Computed values

LaLiSSrTe₂ in Cmcm
functional: r2SCAN
CBM effective mass: 0.48 m_e

Ag2ScAlO4 in P2/c, 2 + 2 superlattice
functional: r2SCAN
CBM effective mass: 0.54 m_e

AuCsSe in Cmcm
functional: mTASK
CBM effective mass: 0.60 m_e

MgSb₄Sn₂Zn in I-4, 1/1 superlattice
functional: r2SCAN
CBM effective mass: 0.03 m_e

Mg₂O₆TiZr in R3, 1/1 superlattice
functional: MS-B86bl
CBM effective mass: 2.28 m_e

Al₂SSe in Cmmm, 1/1 superlattice
functional: r2SCAN
CBM effective mass: 0.46 m_e

chalcopyrite CuAlSe2 in I-42d
functional: r²SCAN+D3(BJ)
CBM effective mass: 0.15 m_e

MoN₄W in P-6m2, 1/1 superlattice
functional: PBEsol
CBM effective mass: 0.85 m_e

Cs2CAs2 in C2/m
functional: HSE06
remark: doubtful
CBM effective mass: 1.16 m_e

InS in Pnnm
functional: r²SCAN+D4
CBM effective mass: 0.31 m_e
experiment: electron mass = 0.4 m_e (orthorhombic)

Br₃I₃Rb₂Zr in R-3m, 2/2 superlattice
functional: LDA
remark: doubtful
CBM effective mass: 0.77 m_e

AgN₂P in I-42d
functional: HSE06
CBM effective mass: 0.50 m_e

chalcopyrite magnesium silicon arsenide
functional: r²SCAN+D4
CBM effective mass: 0.34 m_e

FeHfZn₄ in F-43m
functional: MGGAC
CBM effective mass: 2.02 m_e

As₂Ga₃In₃P₄ in C222, 1/1 superlattice
functional: PBEsol
CBM effective mass: 0.05 m_e

delafossite AgO₂Sc
functional: LDA
CBM effective mass: 0.58 m_e